AlRuBa<sub>2</sub>O<sub>6</sub> [R-3m, no. 166], neutral Ru<sub>Al</sub> defect (site 2 of 2), 40-atom cell, μ<sub>i</sub> = μ<sub>i</sub>(pure element) by MS0 (remark: not the ground state; doubtful: it includes the strain energy of another functional's geometry) => formation enthalpy 5.21 eV
Sn<sub>3</sub>HfO<sub>8</sub> [Cm, no. 8], neutral V<sub>O</sub> defect (site 8 of 8), 36-atom cell, μ<sub>i</sub> = μ<sub>i</sub>(pure element) by SevenNet-l3i5+D3(BJ) (machine-learned potential) => formation enthalpy 4.83 eV
Ti<sub>2</sub>SiGe [Pmmm, no. 47], neutral Ge<sub>Si</sub> defect, 32-atom cell, μ<sub>i</sub> = μ<sub>i</sub>(pure element) by DFT-PBEsol => formation enthalpy 0.08 eV
SnZn<sub>2</sub>As<sub>3</sub> [Cc, no. 9], neutral V<sub>Zn</sub> defect (site 1 of 2), 36-atom cell, μ<sub>i</sub> = μ<sub>i</sub>(pure element) by DFT-PBEsol => formation enthalpy 0.78 eV
ZnGeN<sub>2</sub> [R3m, no. 160], neutral V<sub>Ge</sub> defect, 28-atom cell, μ<sub>i</sub> = μ<sub>i</sub>(pure element) by PET-OMat-S (machine-learned potential) => formation enthalpy 4.58 eV
ZnFeTi<sub>4</sub> [P4/mmm, no. 123], neutral V<sub>Ti</sub> defect (13-fold site), 24-atom cell, μ<sub>i</sub> = μ<sub>i</sub>(pure element) by r²SCAN+rVV10 => formation enthalpy 3.86 eV
In<sub>2</sub>BiSb<sub>3</sub>Te<sub>9</sub> [P1, no. 1], neutral V<sub>Te</sub> defect (site 7 of 9), 30-atom cell, μ<sub>i</sub> = μ<sub>i</sub>(pure element) by SG4 (remark: doubtful: it includes the strain energy of another functional's geometry) => formation enthalpy 1.24 eV
MnLiPO<sub>5</sub> [P-1, no. 2], neutral V<sub>Mn</sub> defect (site 2 of 2), 32-atom cell, μ<sub>i</sub> = μ<sub>i</sub>(pure element) by MS2 (remark: doubtful: it includes the strain energy of another functional's geometry) => formation enthalpy 11.25 eV
YZnSbO [P4/nmm], neutral Sb vacancy, 32-atom cell, from the pure elements by N12 (remark: doubtful: it includes the strain energy of another functional's geometry) => formation enthalpy 1.56 eV
Sn<sub>2</sub>Au<sub>3</sub>Ca<sub>2</sub> [C2/m, no. 12], neutral Ca<sub>Au</sub> defect (3-fold site), 42-atom cell, μ<sub>i</sub> = μ<sub>i</sub>(pure element) by r²SCAN+SOC (remark: doubtful: it includes the strain energy of another functional's geometry) => formation enthalpy 0.84 eV
Cu<sub>2</sub>Rh<sub>7</sub>Sr<sub>3</sub> [C2/m, no. 12], neutral V<sub>Rh</sub> defect (7-fold site), 36-atom cell, μ<sub>i</sub> = μ<sub>i</sub>(pure element) by DFT-HSE06 (remark: doubtful: it includes the strain energy of another functional's geometry) => formation enthalpy 1.12 eV
zinc-blende SnC, neutral V<sub>Sn</sub> defect, 32-atom simulation cell, C-rich chemical potentials by PET-OMat-S (machine-learned potential) => formation enthalpy 7.63 eV
Zn<sub>5</sub>AuPd<sub>4</sub> [P4/mmm, no. 123], neutral V<sub>Zn</sub> defect (site 2 of 3), 40-atom cell, μ<sub>i</sub> = μ<sub>i</sub>(pure element) by DFT-r2SCAN => formation enthalpy 1.00 eV
Al<sub>2</sub>Ga<sub>2</sub>In<sub>3</sub>P<sub>7</sub> [R3m, no. 160], neutral V<sub>Ga</sub> defect (site 1 of 2), 42-atom cell, μ<sub>i</sub> = μ<sub>i</sub>(pure element) by DFT-r2SCAN (remark: doubtful) => formation enthalpy 3.77 eV
Ta<sub>6</sub>CN<sub>2</sub> [P-3m1, no. 164], neutral V<sub>Ta</sub> defect (site 2 of 3), 36-atom cell, μ<sub>i</sub> = μ<sub>i</sub>(pure element) by MACE-MPA-0 (machine-learned potential) => formation enthalpy 2.37 eV
NbScGe [I4/mmm, no. 139], neutral V<sub>Sc</sub> defect, 30-atom cell, μ<sub>i</sub> = μ<sub>i</sub>(pure element) by PET-MAD-S 1.6 (machine-learned potential) => formation enthalpy 3.45 eV
ZrSc<sub>6</sub>Se<sub>8</sub> [I4/mmm, no. 139], neutral Zr<sub>i</sub> defect, 30-atom cell, μ<sub>i</sub> = μ<sub>i</sub>(pure element) by optPBE-vdW (remark: doubtful) => formation enthalpy 0.67 eV
Ta4WC2N3 [Cm], neutral C-on-N antisite (site 1 of 3), 30-atom cell, from the pure elements by r²SCAN+SOC (remark: doubtful: it includes the strain energy of another functional's geometry) => formation enthalpy 2.11 eV
RuScSr<sub>2</sub>O<sub>6</sub> [R-3, no. 148], neutral V<sub>Sr</sub> defect, 30-atom cell, μ<sub>i</sub> = μ<sub>i</sub>(pure element) by MACE-MPA-0 (machine-learned potential) (remark: not the ground state) => formation enthalpy 6.72 eV
Y2RhPd [P4/mmm], neutral Y vacancy, 32-atom cell, from the pure elements by DFT-HSE06 (remark: doubtful: it includes the strain energy of another functional's geometry) => formation enthalpy 2.66 eV
Pd<sub>6</sub>Ba<sub>2</sub>SiP [R-3m, no. 166], neutral V<sub>Ba</sub> defect, 30-atom cell, μ<sub>i</sub> = μ<sub>i</sub>(pure element) by PET-MAD-S 1.6 (machine-learned potential) => formation enthalpy 3.88 eV
AlTi<sub>8</sub>C<sub>4</sub> [C2/m, no. 12], neutral C<sub>i</sub> defect, 26-atom cell, μ<sub>i</sub> = μ<sub>i</sub>(pure element) by DFT-PBEsol (remark: doubtful: it relaxed to a cell whose proportions differ from the given one's by over 8%) => formation enthalpy -0.71 eV
Rh<sub>3</sub>Sc<sub>2</sub>Y [P4/mmm, no. 123], neutral Rh<sub>Y</sub> defect, 24-atom cell, μ<sub>i</sub> = μ<sub>i</sub>(pure element) by DFT-PBEsol => formation enthalpy 1.85 eV
AlWNbTi [F-43m, no. 216], neutral W<sub>Nb</sub> defect, 32-atom cell, μ<sub>i</sub> = μ<sub>i</sub>(pure element) by PET-OMAD-S (machine-learned potential) => formation enthalpy 0.44 eV
NbTiSi<sub>4</sub> [C2/m, no. 12], neutral V<sub>Si</sub> defect (next to 1 Nb, 4 Si and 3 Ti), 36-atom cell, μ<sub>i</sub> = μ<sub>i</sub>(pure element) by DFT-HSE06 (remark: doubtful: it includes the strain energy of another functional's geometry) => formation enthalpy 0.52 eV
Ca2Zn6Si3 [P31m], neutral Ca-on-Zn antisite (7-fold site), 33-atom cell, from the pure elements by DFT-PBEsol => formation enthalpy 0.84 eV
Zn<sub>5</sub>CdMg<sub>2</sub>O<sub>8</sub> [P3m1, no. 156], neutral Cd<sub>Mg</sub> defect (site 2 of 2), 48-atom cell, μ<sub>i</sub> = μ<sub>i</sub>(pure element) by DFT (LDA) (remark: doubtful: it includes the strain energy of another functional's geometry) => formation enthalpy 3.24 eV
RhIrLaSb<sub>2</sub> [P4/nmm, no. 129], neutral Sb<sub>Rh</sub> defect, 30-atom cell, μ<sub>i</sub> = μ<sub>i</sub>(pure element) by optB88-vdW (remark: doubtful: it includes the strain energy of another functional's geometry) => formation enthalpy 1.98 eV
PtTiSe<sub>3</sub>Te [P3m1, no. 156], neutral Se<sub>Te</sub> defect, 24-atom cell, μ<sub>i</sub> = μ<sub>i</sub>(pure element) by r²SCAN+D3(BJ) => formation enthalpy -0.25 eV
Al<sub>2</sub>AsBi [I-42d, no. 122], neutral As<sub>Al</sub> defect, 32-atom cell, μ<sub>i</sub> = μ<sub>i</sub>(pure element) by DFT (LDA) (remark: doubtful: it includes the strain energy of another functional's geometry) => formation enthalpy 1.54 eV
Nb₂SSeTe₂ [P3m1, no. 156], neutral vacant Se site, vs. pure elements, 24 atoms/cell by DFT (LDA) (remark: doubtful: it includes the strain energy of another functional's geometry) => formation enthalpy 2.61 eV
ZrTl<sub>2</sub>Se<sub>3</sub> [P2<sub>1</sub>/m, no. 11], neutral V<sub>Zr</sub> defect, 24-atom cell, μ<sub>i</sub> = μ<sub>i</sub>(pure element) by PET-OMat-S (machine-learned potential) => formation enthalpy 6.21 eV